{"formula": "Ge5Si11", "sg": "P1", "case": "(11-1) surface", "xc": "r²SCAN", "remark": "may be polar", "surface energy [J/m²]": 1.60}
{"formula": "tetragonal Co9Si4B2(001) slab", "sg": "I-42m, no. 121", "xc": "r²SCAN", "surface energy [J/m²]": 2.14}
{"formula": "orthorhombic KCsTe3(001) slab", "sg": "Cmc21, no. 36", "case": "another cut", "xc": "r²SCAN", "surface energy [J/m²]": 0.24}
{"formula": "tetragonal GaAg2BSe4(102) slab", "sg": "I-4, no. 82", "xc": "r²SCAN", "surface energy [J/m²]": 0.33}
{"formula": "rhombohedral Ti7MnSr7BaO24(10-11) slab", "sg": "R3m, no. 160", "xc": "r²SCAN", "surface energy [J/m²]": 1.27}
{"formula": "hexagonal Bi2Ba4O9(10-10) slab", "sg": "P63/mmc, no. 194", "xc": "r²SCAN", "remark": "perhaps lowered by a distortion", "surface energy [J/m²]": 0.69}
{"formula": "MgAgBi", "sg": "F-43m", "case": "(210) surface", "xc": "r2SCAN+rVV10", "surface energy [J/m²]": 0.76}
{"formula": "Ba4In6O13", "sg": "Iba2", "case": "(211) surface", "xc": "r²SCAN", "surface energy [J/m²]": 0.98}
{"formula": "orthorhombic TlRb5Se4(011) slab", "sg": "Pmmn, no. 59", "xc": "r2SCAN+rVV10", "surface energy [J/m²]": 0.25}
{"formula": "hexagonal Cu6SrAs4(21-31) slab", "sg": "P-6m2, no. 187", "xc": "r²SCAN", "remark": "perhaps lowered by a distortion", "surface energy [J/m²]": 0.54}
{"formula": "cubic NaAsF6(100) slab", "sg": "Fm-3m, no. 225", "xc": "r²SCAN", "surface energy [J/m²]": 0.12}
{"formula": "trigonal ZnNi3Ti2(10-14) slab", "sg": "P-3m1, no. 164", "case": "no spin", "xc": "PBEsol", "surface energy [J/m²]": 1.93}
{"formula": "monoclinic MnNbOF5·4H2O(100) slab", "sg": "P21, no. 4", "xc": "r2SCAN+U+rVV10", "surface energy [J/m²]": 0.47}
{"formula": "triclinic CaAs3(010) slab", "sg": "P-1, no. 2", "xc": "r2SCAN+rVV10", "surface energy [J/m²]": 0.54}
{"formula": "La2Co2O3Se2", "sg": "I4/mmm", "case": "(101) surface", "xc": "r²SCAN", "surface energy [J/m²]": 0.77}
{"formula": "cubic YF3(211) slab", "sg": "Pm-3m, no. 221", "xc": "r2SCAN+rVV10", "surface energy [J/m²]": 0.85}